Calculated properties

Q: What does r²SCAN give for Zn5Mg2S7 (R3m, no. 160)?
A: The formation enthalpy is -1.18 eV per atom.

Task: estimate the PET-OMAD-S (machine-learned potential) result for AgCuZnSiSe4 (I-4).
Answer: formation enthalpy -0.35 eV per atom

Q: What does r2SCAN+rVV10 give for GaZnIrSr (R3m, no. 160) (remark: doubtful: it includes the strain energy of another functional's geometry)?
A: The formation enthalpy is -0.43 eV per atom.

Q: What does r²SCAN give for AlAuHf (P6_3/mmc, no. 194)?
A: The formation enthalpy is -0.57 eV per atom.

Task: estimate the r²SCAN result for Zn2PtSi (P6_3/mmc, no. 194).
Answer: formation enthalpy -0.35 eV per atom

Task: estimate the vdW-DF2 result for InGa3Sb2As2 (R3m).
Answer: formation enthalpy -0.21 eV per atom

Q: What does PET-OMAD-S (machine-learned potential) give for GaV2Ta (P4/mmm, no. 123)?
A: The formation enthalpy is -0.15 eV per atom.

Task: estimate the LDA result for PtRu3Sc2 (R-3m, no. 166) (remark: doubtful: it includes the strain energy of another functional's geometry).
Answer: formation enthalpy -0.50 eV per atom

Q: What does r2SCAN+SOC give for Al2ZnSiP4 (I-42m, no. 121)?
A: The formation enthalpy is -0.57 eV per atom.

Q: What does MS0 give for CaMgHf2O6 (Imm2)?
A: The formation enthalpy is -3.42 eV per atom.

Q: What does PBEsol give for Al3NiNb2 (P6_3/mmc, no. 194)?
A: The formation enthalpy is -0.52 eV per atom.

Q: What does AM05 give for scheelite-type ZrSiO4 (remark: doubtful: it includes the strain energy of another functional's geometry)?
A: The formation enthalpy is -3.06 eV per atom.
Experimentally, ZrSiO4 (phase not stated) has a formation enthalpy of -3.517 eV/atom (298 K).